First-principles data

- α-cristobalite SiO2(101) with 4.9 single silanols per nm², reaction O-SiHMe(OEt)* + O3 → O-SiMe(OEt)(OOOH)* (oxidant's insertion; following O-H* + SiHMe(OEt)2 → O-SiHMe(OEt)* + EtOH; the grafted Si is bonded to one O of the surface), 1.63 nm² cell: transition-state theory on rev-vdW-DF2//r²SCAN+rVV10 (remark: not checked against measurements; one determinant describes ozone poorly) log₁₀ of the rate of crossing the barrier from the gas, per free site, in s⁻¹, at p = 1 Torr and T = 100 °C 2.3, log₁₀ of the rate of crossing the barrier from the gas, per free site, in s⁻¹, at p = 1 Torr and T = 200 °C 2.2, log₁₀ of the rate of crossing the barrier from the gas, per free site, in s⁻¹, at p = 1 Torr and T = 300 °C 2.2, log₁₀ of the rate of crossing the barrier from the gas, per free site, in s⁻¹, at p = 1 Torr and T = 400 °C 2.2, log10 of the rate constant in s⁻¹ from the adsorbed state at 100 °C 9.9, log10 of the rate constant in s⁻¹ from the adsorbed state at 200 °C 10.3